Crystal, Space group, System, Method, Remark, Result
wurtzite aluminium nitride, "P6_3mc, No. 186", "Ga_Al–N_i, charge +2, spin 1/2, about C1 symmetry, nucleus: Al with 4 N at 1.83 to 2.00 Å, 2.48 Å from the atom with the most spin", r2SCAN on HSE06 geometries, the isotropic part lacks core polarization, ²⁷Al isotropic hyperfine coupling constant 31.3 MHz; axial part b of the aluminum-27 hyperfine interaction (A∥ = A_iso + 2b) 5.06 MHz
amorphous Ga-Zn mixed oxide with a molar Ga-to-Zn ratio of 1:2, -, "Zn atom (bonded to 4 O at 1.89 to 2.13 Å), sample 5, generated by quenching, no defect introduced", DFT-r2SCAN, such values missed their lab check; a learned potential made the glass, QCC C_Q for Zn-67 -24.3 MHz; quadrupolar asymmetry 0.69
hydroxylated anatase TiO2(001) surface (4.7 terminal OH/nm²), -, "surface O atom (bonded to Ti; accepting an H bond from N, accepting an H bond from O; 0.2 Å below the adsorbate-free surface's top heavy atom) beside the adsorbed product of the step (O)2Ti(NMe2)2* + H2O → (O)2Ti(NMe2)(OH)* + HNMe2 (earlier: Ti(NMe2)4 binds at O-H and loses NMe2 as HNMe2, then the grafted group loses NMe2 as HNMe2 to another O-H), surface concentration Γ = 0.78 nm⁻²", r2SCAN+rVV10, "the real surface's full reconstruction is left out; one NMe2 had taken a further hydrogen beforehand, which the equation doesn't show; the product may have lower forms", r(O-Ti) 1.70 angstrom; r(H···A) as hydrogen-bond acceptor from O–H 1.48 angstrom; r(H···A) as hydrogen-bond acceptor from N–H 1.73 angstrom
Cu substituted for W at the coincidence interface of tetragonal WSi2(110) and the Si-terminated 3C-SiC(111) surface, -, "interfacial solute density of one atom per 0.71 nm², 4:9 surface cells in coincidence at 0.2°, SiC side strained by -1.7% and -2.5%", DFT-PBEsol, "not checked against measurements; an idealized interface, with no sites tried inside the SiC", "segregation energy at the most stable site, relative to a substitutional site in bulk WSi2 (negative = favorable segregation) -1.74 eV"
MgZnO2 (Pmc21) with Zr on 6.25% of the Mg sites (1.3×10²¹ cm⁻³), -, "ordered alloy, periodic array of neutral dopants, at the undoped r2SCAN lattice, no spin-orbit coupling", DFT-r2SCAN, not checked against measurements, "penetration of the Fermi level into the rigid conduction band of the undoped host filled with as many electrons 1.563 eV; DOS at the Fermi level in the rigid-band approximation (undoped host, same electron density) 3.4e+21 per eV per cm³"
bare Ir(111), -, "O atom (in CH2O; bonded to C, and to 2 Ir of the surface) of the adsorbed product of the step OMe* → H2C=O* + H* (earlier: OMe is adsorbed alone), coverage 0.98 per nm²", r2SCAN ΔSCF on r2SCAN+rVV10 geometries, the product may have lower forms, "O 1s core-level binding energy (CLBE, Fermi-level reference, aligned to one measured peak) 530.47 eV"
cluster of 6 Zn atoms on Mo(110), -, energetically preferred flat adsorption geometry, r2SCAN+rVV10, -, "shortest intracluster Zn–Zn distance 2.62 angstrom; nearest-neighbor distance to a surface Mo atom 2.55 angstrom; Bader charge transfer from the cluster to the support (positive when the cluster loses electrons) -0.70 e; net Hirshfeld spin moment of the cluster 0.0 μ_B; metal–support adhesion energy of the whole cluster, with the free cluster held in its adsorbed shape (positive if bound) 11.66 eV"
rhombohedral YOF, R-3m, Er on Y's site, DFT-HSE06, the carriers may be the host's own; a charge may not be stable; the host's gap may be too narrow; 4f levels left out, (0/−) CTL above the VBM 6.32 eV; (0/−) CTL below the CBM 0.32 eV